First-principles data

## HfZrO4 (Pc), La on Hf's site next to Ti on Hf's site, polar orthorhombic phase, Hf and Zr in alternate (001) planes, charge -1, atom: Ti with 7 O at 1.81 to 2.58 Å, part of the defect
HSE06 ΔSCF on r²SCAN geometries results
remark: such values missed their lab check, which had only other elements
ΔEB(Ti 2p) relative to Ti_Hf (q = 0): -0.34 eV